DFT results

| Crystal | Symmetry | Case | Functional | Margin from the conduction edge up to the lowest empty d level by G0W0 from HSE06 [eV] |
|---|---|---|---|---|
| sodium iron trifluoride (NaFeF3) | Cmcm, No. 63 | start: HSE06 | spin-polarised G0W0 from HSE06 | 1.23 |
| V3MoO6 | R-3 | start: HSE06 | spin-polarised G0W0 from HSE06 | 0.00 |
| Ti2VO4 | C2/m, No. 12 | start: HSE06 | spin-polarised G0W0 from HSE06 | 0.00 |
| CoAl2O4 | Fd-3m | start: HSE06 | spin-polarised G0W0 from HSE06 | 0.51 |